DFT results

When V4O4(OH) (space group #1) is calculated with r²SCAN+U, the E_f is -2.1 eV/atom.
We ran PBE+U on KVF6 (space group #166) and found that its density ρ is 2.68 g/cm³.
We ran r²SCAN+U on Fe3OsO8 (space group Cmmm) and found that its largest local moment is 3.88 Bohr magnetons, its magnetisation μ_0M is 0.00 T and its min(E_non-FM) − E_FM is -109.1 meV per magnetic atom.
When BaMn3O4 (space group #4) is calculated with r²SCAN+U, the largest local moment is 4.01 Bohr magnetons, the magnetisation μ_0M is 0.46 T and the min(E_non-FM) − E_FM is -89.5 meV per magnetic atom.
When Os2Al3 (space group I4/mmm) (no spin) is calculated with DFT-r2SCAN, the E_f is -0.6 eV/atom.
When Cs4ZnSbCl3 (space group P3m1) is calculated with DFT-HSE06, the calculated direct gap E_g^dir is 1.23 eV.
We ran DFT-PBE on BaCa6Cu (space group #63) and found that its density ρ is 2.28 g/cm³, its E_coh is 2.12 eV/atom and its D(E_F) is 1.32 per eV per atom.
We ran r²SCANh on NaLi3Cl4 (space group I-42m) and found that its E_f is -2.1 eV/atom.
When KCoIO6 (space group #149) is calculated with r²SCAN+U (remark: the magnetic order is undecided), the net magnetization is 0.1 Bohr magnetons per atom.
We ran DFT-r2SCAN on Cs2CuSb (space group #63) (species: O2) and found that its exothermicity of the O2 uptake reaction is 6.16 eV per molecule and its first-step O2 uptake by mass is 4.6 %.
We ran r²SCAN+U on LiV2O5 (space group P21/m) and found that its largest local moment is 0.59 Bohr magnetons, its magnetisation μ_0M is 0.00 T and its min(E_non-FM) − E_FM is -7 meV per magnetic atom.
We ran DFT-r2SCAN on Li3Ni2In3 (space group #122) (ISPIN = 1) and found that its E_f is -0.3 eV/atom.
We ran DFT-PBE on Tl3CoCl5 (space group #140) and found that its largest local moment is 2.35 Bohr magnetons, its magnetisation μ_0M is 0.00 T and its min(E_non-FM) − E_FM is -2 meV per magnetic atom.
When RbAuBr4 (space group #14) is calculated with DFT-HSE06, the calculated direct gap E_g^dir is 2.52 eV and the calculated E_g^SOC is 2.40 eV.
When FrCuNpTe3 (space group Cmmm) is calculated with r²SCAN+rVV10, the V/N is 36 Å³/atom.
We ran r²SCAN+rVV10 on Ca2Eu3Br4F6 (space group #107) and found that its shear modulus of elasticity is 27 GPa and its Young modulus is 67 GPa.
We ran r²SCAN+rVV10 on Hg3ReO6 (space group #2) and found that its E_f is -1.0 eV/atom.
We ran DFT-PBE on Li6CoAl3 (space group #25) and found that its density ρ is 1.90 g/cm³, its energy above the convex hull of competing phases is 42 meV/atom, its E_coh is 2.68 eV/atom and its D(E_F) is 0.40 per eV per atom.
We ran optB86b-vdW on HSi2O3Cl (space group #1) and found that its work function difference ΔΦ between the two faces of a free-standing layer is 0.80 eV.
When Bi2CoFeO6 (space group #99) is calculated with r²SCAN+U, the net magnetization is 0.1 Bohr magnetons per atom.
We ran DFT-r2SCAN on CaWO4 (space group I41/a) and found that its E_f is -2.9 eV/atom. As measured, CaWO4 (I41/a) has a formation enthalpy of -2.8419 eV/atom (scheelite, 298.15 K).
We ran DFT-r2SCAN on TlWCl6 (space group I-4m2) and found that its E_f is -1.1 eV/atom.
When Sr2FeO3I (space group #8) is calculated with r²SCAN+U, the density ρ is 4.51 g/cm³ and the energy above the convex hull of competing phases is 60 meV/atom.
When CuNb3Se6 (space group #182) is calculated with r²SCAN+rVV10, the density ρ is 6.77 g/cm³, the energy above the convex hull of competing phases is 12 meV/atom, the E_coh is 4.97 eV/atom and the D(E_F) is 0.66 per eV per atom.